Simulation summary

Crystal  Symmetry  Functional  Result
Mg2SnCdS4  P4/mmm, #123  MACE-MPA-0 (machine-learned potential)  elastic constant C44 22.78 GPa
Ag3Na5O4  I4/mmm, #139  MACE-MPA-0 (machine-learned potential)  elastic constant C44 16.69 GPa; Poisson's ratio (Hill average) 0.242; longitudinal speed of sound in a polycrystal 4.264 km/s; transverse speed of sound in a polycrystal 2.488 km/s; elastic Debye temperature 320.2 K
ordered In0.75Ga0.25As0.5Sb0.5  P-4m2, #115  PET-OMAD-S (machine-learned potential)  elastic constant C44 31.57 GPa
TaRu11  R32, #155  PET-MAD-S 1.6 (machine-learned potential)  elastic constant C44 118.9 GPa
TaNb2CN2  P3m1, #156  MACE-MPA-0 (machine-learned potential)  elastic constant C44 81.50 GPa; Poisson's ratio (Hill average) 0.333; longitudinal speed of sound in a polycrystal 7.108 km/s; transverse speed of sound in a polycrystal 3.557 km/s; elastic Debye temperature 531.3 K
Pb5STe4  I4/mmm  GFN1-xTB (tight binding)  elastic constant C44 12.72 GPa; Poisson's ratio (Hill average) 0.298
ordered Al0.6Ga0.4P0.6Sb0.4  R3m, #160  SevenNet-l3i5 (machine-learned potential)  elastic constant C44 29.55 GPa
NaAgAs  P63/mmc, #194  PET-MAD-S 1.6 (machine-learned potential)  elastic constant C44 20.09 GPa; Poisson's ratio (Hill average) 0.322; longitudinal speed of sound in a polycrystal 3.765 km/s; transverse speed of sound in a polycrystal 1.931 km/s; elastic Debye temperature 241.0 K
Rb2KVO8  I-42m, #121  MACE-MPA-0 (machine-learned potential)  elastic constant C44 12.36 GPa; Poisson's ratio (Hill average) 0.331; longitudinal speed of sound in a polycrystal 3.934 km/s; transverse speed of sound in a polycrystal 1.977 km/s; elastic Debye temperature 259.1 K
Mg2Zn4S5Se  P3m1  PET-OMat-S (machine-learned potential)  elastic constant C44 21.45 GPa
GdLiAl3  I4mm, #107  MACE-MPA-0 (machine-learned potential)  elastic constant C44 46.26 GPa; Poisson's ratio (Hill average) 0.257; longitudinal speed of sound in a polycrystal 5.152 km/s; transverse speed of sound in a polycrystal 2.946 km/s; elastic Debye temperature 362.9 K
CoAg  P-6m2, #187  MACE-MPA-0 (machine-learned potential)  elastic constant C44 34.65 GPa; Poisson's ratio (Hill average) 0.343; longitudinal speed of sound in a polycrystal 4.583 km/s; transverse speed of sound in a polycrystal 2.240 km/s; elastic Debye temperature 305.7 K
SnZrSi2O8  I-4m2  SevenNet-l3i5 (machine-learned potential)  elastic constant C44 80.82 GPa; Poisson's ratio (Hill average) 0.308; longitudinal speed of sound in a polycrystal 7.953 km/s; transverse speed of sound in a polycrystal 4.191 km/s; elastic Debye temperature 623.9 K
InGa3Sb3As  P3m1  GGA-PBEsol  elastic constant C44 22.35 GPa; Poisson's ratio (Hill average) 0.275; Vickers hardness (empirical estimate) 4.039 GPa; longitudinal speed of sound in a polycrystal 3.940 km/s; transverse speed of sound in a polycrystal 2.195 km/s; elastic Debye temperature 238.0 K
Na2HfMoO6  R3  PET-OMAD-S (machine-learned potential)  elastic constant C44 51.71 GPa; Poisson's ratio (Hill average) 0.283; longitudinal speed of sound in a polycrystal 5.972 km/s; transverse speed of sound in a polycrystal 3.283 km/s; elastic Debye temperature 476.5 K
In6PN5  P31m  PET-OMAD-S (machine-learned potential)  elastic constant C44 38.42 GPa; Poisson's ratio (Hill average) 0.327; Vickers hardness (empirical estimate) 6.811 GPa; longitudinal speed of sound in a polycrystal 5.204 km/s; transverse speed of sound in a polycrystal 2.639 km/s; elastic Debye temperature 343.3 K